Simulation summary

[r2SCAN] Hf₄AlC₂ (P6₃/mmc, hexagonal): ratio of the two largest principal plasma energies (smaller/larger) = 1, flat-surface absorptance averaged over the solar spectrum = 49 %, daylight transmittance at a film thickness of 10 nm = 40 %, plasmonic quality factor −ε1/ε2 at 633 nm = 0.00, reflectance at 633 nm = 45 %, polarization-dependent reflectance difference (633 nm) = 1 points
[r2SCAN] Nb₃Mo₅ (Im-3m, cubic): ratio of the two largest principal plasma energies (smaller/larger) = 1, flat-surface absorptance averaged over the solar spectrum = 32 %, daylight transmittance at a film thickness of 200 nm = 0.00 %, plasmonic quality factor −ε1/ε2 at 555 nm = 0.01, reflectance at 555 nm = 58 %, polarization-dependent reflectance difference (555 nm) = 0 points
[r2SCAN] HfTiPd₆ (P6₃/mmc, hexagonal): ratio of the two largest principal plasma energies (smaller/larger) = 0.73, flat-surface absorptance averaged over the solar spectrum = 42 %, daylight transmittance at a film thickness of 200 nm = 0.00 %, plasmonic quality factor −ε1/ε2 at 555 nm = 0.00, reflectance at 555 nm = 61 %, polarization-dependent reflectance difference (555 nm) = 3 points
[r2SCAN] TaAu3 (P4/nmm): ratio of the two largest principal plasma energies (smaller/larger) = 1, flat-surface absorptance averaged over the solar spectrum = 32 %, daylight transmittance at a film thickness of 10 nm = 29 %, plasmonic quality factor −ε1/ε2 at 633 nm = 0.67, reflectance at 633 nm = 65 %, polarization-dependent reflectance difference (633 nm) = 23 points
[r2SCAN] Dy₆Ni₂Pb (Immm, orthorhombic): ratio of the two largest principal plasma energies (smaller/larger) = 0.97, flat-surface absorptance averaged over the solar spectrum = 44 %, daylight transmittance at a film thickness of 10 nm = 28 %, plasmonic quality factor −ε1/ε2 at 633 nm = 0.12, reflectance at 633 nm = 54 %, polarization-dependent reflectance difference (633 nm) = 13 points
[r2SCAN] Sc₄Zn₃Ga (Im-3m, cubic): ratio of the two largest principal plasma energies (smaller/larger) = 1, flat-surface absorptance averaged over the solar spectrum = 48 %, daylight transmittance at a film thickness of 10 nm = 25 %, plasmonic quality factor −ε1/ε2 at 633 nm = 0.00, reflectance at 633 nm = 54 %, polarization-dependent reflectance difference (633 nm) = 0 points
[r2SCAN] Fe₅SiB₂ (I4/mcm, tetragonal): ratio of the two largest principal plasma energies (smaller/larger) = 0.92, flat-surface absorptance averaged over the solar spectrum = 42 %, daylight transmittance at a film thickness of 10 nm = 26 %, plasmonic quality factor −ε1/ε2 at 633 nm = 0.07, reflectance at 633 nm = 54 %, polarization-dependent reflectance difference (633 nm) = 1 points
[r2SCAN+rVV10] HfZn₃ (P6₃/mmc, hexagonal): ratio of the two largest principal plasma energies (smaller/larger) = 1, flat-surface absorptance averaged over the solar spectrum = 42 %, daylight transmittance at a film thickness of 10 nm = 25 %, plasmonic quality factor −ε1/ε2 at 633 nm = 0.14, reflectance at 633 nm = 57 %, polarization-dependent reflectance difference (633 nm) = 15 points
[r2SCAN] ErFe₂Al (P6₃/mmc, hexagonal): ratio of the two largest principal plasma energies (smaller/larger) = 1, flat-surface absorptance averaged over the solar spectrum = 40 %, daylight transmittance at a film thickness of 10 nm = 27 %, plasmonic quality factor −ε1/ε2 at 633 nm = 0.27, reflectance at 633 nm = 59 %, polarization-dependent reflectance difference (633 nm) = 18 points
[r2SCAN] NbPtGe (Pnma): ratio of the two largest principal plasma energies (smaller/larger) = 0.98, flat-surface absorptance averaged over the solar spectrum = 47 %, daylight transmittance at a film thickness of 10 nm = 20 %, plasmonic quality factor −ε1/ε2 at 633 nm = 0.00, reflectance at 633 nm = 51 %, polarization-dependent reflectance difference (633 nm) = 7 points
[r2SCAN] Sr₂PdGa (R3m, rhombohedral): ratio of the two largest principal plasma energies (smaller/larger) = 1, flat-surface absorptance averaged over the solar spectrum = 34 %, daylight transmittance at a film thickness of 10 nm = 58 %, plasmonic quality factor −ε1/ε2 at 633 nm = 1.35, reflectance at 633 nm = 64 %, polarization-dependent reflectance difference (633 nm) = 32 points
[r2SCAN] LaSc2S4 (Pnma): ratio of the two largest principal plasma energies (smaller/larger) = 0.33, flat-surface absorptance averaged over the solar spectrum = 74 %, daylight transmittance at a film thickness of 200 nm = 19 %, plasmonic quality factor −ε1/ε2 at 555 nm = 0.00, reflectance at 555 nm = 18 %, polarization-dependent reflectance difference (555 nm) = 3 points